{"compound": "melt-quenched amorphous ZrO2–Ta2O5–GeO2 (67.8 mol% ZrO2, 13 mol% Ta2O5, 19.2 mol% GeO2)", "method": "r2SCAN+rVV10", "remark": "a learned potential made the glass; this method failed its lab check; its conductivities tend to be low", "κ_AF(600 K) [W/(m K)]": 1.02}
{"compound": "a-O0.5714In0.1429Ga0.1429Zn0.1429", "system": "B_{Ga}, mean over sites", "method": "hybrid DFT (HSE06)", "remark": "this method failed its lab check; a learned potential made the glass; the carrier often lies away from the defect", "transition level ε(1+/0) measured from the VBM [eV]": 0.58, "transition level ε(1+/0) measured down from the CBM [eV]": 2.11}
{"compound": "melt-quenched amorphous B40H31N29 (density 2.009 g/cm³)", "method": "r2SCAN+rVV10", "remark": "a learned potential made the glass", "p [GPa]": 4.8}
{"compound": "amorphous Ge31Sb11S58", "method": "r2SCAN+rVV10", "remark": "a learned potential made the glass", "mass density (ρ) [g/cm3]": 3.48}